Crystal	Case	Theory	Remark	Nuclear quadrupole coupling constant C_Q of ¹⁷O [MHz]
amorphous InGaZnO4	O atom (bonded to 2 Ga and 2 Zn; 2.97 Å from the defect) at an O vacancy (charge +2; the missing O was bonded to 2 In and 2 Zn; nearest metals Zn at 2.1 Å, In at 2.3 Å, In at 2.4 Å, Zn at 2.6 Å and Ga at 3.2 Å)	LAK on r2SCAN geometries	such values missed their lab check; a learned potential made the glass	2.45